Calculated properties

m-HfO2, Cu-In pair (Cu_i–In_Hf), charge -1, spin 1/2, about C1 symmetry, nucleus: Cu with 3 O at 1.96 to 2.27 Å, 1 In at 2.58 Å and 3 Hf at 2.58 to 2.76 Å, part of the defect and with the most spin; DD-PBE0 on HSE06 geometries (remark: transition-metal guests' couplings missed their lab check; this charge is never the stable one); copper-63 isotropic hyperfine parameter 2038 MHz; ⁶³Cu anisotropic hyperfine constant b (A∥ = a + 2b) 43.5 MHz
hydroxylated α-Al2O3(0001), with 5.1 terminal OH and 5.1 bridging OH per nm², recoil ejection of Al(OH) from the surface, 1.37 nm² cell, 0 K, initial velocity along the outward normal given to the whole Al(OH) unit, which is anchored by 3 Al-O bonds and whose Al sits 2.31 Å below the top atom; PBEsol on r²SCAN geometries (remark: not checked against measurements); rigid separation energy of neutral Al(OH) from the surface (no atoms relaxed) 10.83 eV
Si0.5Ge0.5(100)-2×1 with one H saturating the dangling bond of each dimer atom, etch step (*Ge)(*GeH)(*Si)SiH + F2(g) → (*Ge)(*GeH)SiHF + *SiF (F2 breaking the Si-Si back bond), Si site with initial bond lengths Si–H 1.49 Å, Si–Si 2.36 Å, Si–Ge 2.40 and 2.45 Å, cleavage of the 2.36 Å bond, 1.22 nm² surface cell; rev-vdW-DF2//r²SCAN+rVV10 (remark: not checked against measurements; one random arrangement of the alloy); energy of reaction (infinitely separated reactants to product) -6.71 eV
bare Pt(111), ordered monolayer of the phosphonic acid C18H39O3P (R-PO(OH)2 → RPO3H* + ½ H2, R = octadecyl); rev-vdW-DF2 (remark: this kind of calculation missed its lab check; at one density or more, includes a rearrangement of the surface); most favourable monolayer density in terms of energy per molecule (of 3.75, 4.28 and 5) 3.75 molecules/nm²
HfSiO4 (space group No. 141), Si-on-Hf antisite defect, net magnetization 2 μB (q = +2), 1 μB (q = +1); DD-r²SCAN (remark: the same atoms are lower as another defect; such values missed their lab check); vertical luminescence energy for conduction-band electron capture, initial defect charge +2 6.00 eV; E_opt (vertical), electron photoionization to the conduction band from charge +1 8.54 eV; vertical photoionisation energy for hole release from charge state +2 2.59 eV
the aqueous equilibrium [Ge(OH)4] + C6H6O ⇌ [Ge(C6H5O)(OH)3(H2O)], ligand, in any protonation state: phenolate; PBE0-D3(BJ)/SMD//B3LYP-D4 with 12 explicit outer waters (remark: not checked against measurements, and ωB97M-V/SMD's mean absolute error on binding constants is 2.5 log units); log_10 K (25 °C) -4.9
ZrO2 in non-crystalline form, reaction Zr-O + H2S → Zr-SH + H-O of one molecule with one Zr-O bond, for one representative 2.18 Å Zr–O bond, attacked Zr coordinated by 7 O, leaving O by 3 Zr, at 102° and 103° to the breaking bond; PBE0-D3(BJ) on r²SCAN+rVV10 geometries (remark: a learned potential made the glass); calculated Eg (Γ point, unreacted cell without the molecule) 5.95 eV; calculated zone-center band gap of the supercell with the intact molecule next to the reaction site 5.58 eV
Q³ α-cristobalite SiO2(101) surface (4.9 SiOH nm⁻²), band of the O-H stretch of weakly hydrogen-bonded OH bonded to Si (one mode per cell) at the reacting site before the step Zn-O-H* + Hf(NMe2)4 → Zn-O-Hf(NMe2)3* + HNMe2 (earlier: ZnMe2 binds at O-H and loses Me as CH4, then H2O replaces the grafted group's Me with OH, releasing CH4), 1.6 nm² surface cell; r²SCAN+rVV10; avg. bond length (stretching bonds) 0.968 Å; bond-projected interatomic force constant in Cartesian coordinates 47.3 eV/Å²; H···O H-bond distance 2.37 Å
gas-phase ligand exchange between SiH2I2 and BBr3 to form SiHBrI2 and BHBr2; transition-state theory with Eckart tunneling on ωB97M-V//ωB97X-D3(BJ) (remark: not checked against measurements); log10 k_HPL at 100 °C (k in cm³/molecule/s) -26.8; log10 k_HPL at 200 °C (k in cm³/molecule/s) -24.4; log10 k_HPL at 300 °C (k in cm³/molecule/s) -22.9; log10 k_HPL at 400 °C (k in cm³/molecule/s) -21.8
PtSi (space group No. 62), MnP-type cell with c > a > b, [001] shear loading on (010), otherwise stress-free; r2SCAN meta-GGA (remark: in r2SCAN the structure is unstable, or nearly so, even before it's strained); strain energy at 1.4% shear strain 0.9 meV atom⁻¹; strain energy at 3.5% shear strain 5.4 meV atom⁻¹; strain energy at 7% shear strain 21.1 meV atom⁻¹; strain energy at 10.5% shear strain 45.7 meV atom⁻¹; strain energy at 14% shear strain 76.7 meV atom⁻¹; strain energy at 17.5% shear strain 110.3 meV atom⁻¹
surface reaction CH2CHCH* + O* ⟶ CH2CCH* + OH* on the Rh(100) slab; RPBE//rev-vdW-DF2; ΔE‡ from the separately adsorbed reactants 1.18 eV
GaN(10-10) carrying 1.0 × 10¹⁴ HF cm⁻² on a termination of one NH2 per top Ga and one H per top N, removal of one surface atom as NH3(g), 0.99 nm² supercell; HSE06//r²SCAN+rVV10 (remark: not checked against measurements; an upper bound); removal energy at the easiest site found, with any ligands taken from the surface 0.21 eV
hydroxylated (111) surface of MgO bearing 13.1 bridging OH groups per nm², following replacement of 3.3 of these groups per nm² with bromine, removal of one surface atom as MgBr2(g), 0.92 nm² supercell; RPBE//r²SCAN+rVV10 (remark: not checked against measurements; an upper bound); removal energy at the easiest site found, with any ligands taken from the surface 2.80 eV
amorphous In-Zn oxide (In:Zn = 1:1), O atom (bonded to 3 In and 1 Zn; 3.10 Å from the defect) at an O vacancy (charge +2; the missing O was bonded to 2 In and 2 Zn; nearest metals Zn at 2.4 Å, In at 2.5 Å, Zn at 2.7 Å, In at 2.8 Å and Zn at 2.9 Å); HSE06 on r²SCAN geometries (remark: such values missed their lab check; a learned potential made the glass); electric quadrupole coupling constant C_Q of the O-17 nucleus -3.33 MHz
gas-phase ligand exchange between WOF4 and SiH2I2 to form WOF3I and SiH2FI; ωB97M-V//ωB97X-D3(BJ); Eckart-barrier tunneling enhancement factor at the highest saddle point at 100 °C 1; Eckart-barrier tunneling enhancement factor at the highest saddle point at 200 °C 1; Eckart-barrier tunneling enhancement factor at the highest saddle point at 300 °C 1; Eckart-barrier tunneling enhancement factor at the highest saddle point at 400 °C 1
amorphous oxide of Ga and Zn in the atomic ratio 1:2, O atom (bonded to 1 Ga and 2 Zn; 3.88 Å from the defect) at an O vacancy holding one H (charge -1; as H on metal; the missing O was bonded to 1 Ga and 3 Zn; nearest metals Zn at 1.3 Å, Ga at 1.7 Å, Zn at 2.0 Å, Zn at 2.1 Å and Zn at 3.2 Å); LAK on r²SCAN geometries (remark: such values missed their lab check; a learned potential made the glass; it may ionize in a larger cell; metals trap two of the electrons, and in HSE06 such forms are almost never as stable as charge +1); electric quadrupole coupling constant C_Q of the O-17 nucleus 4.54 MHz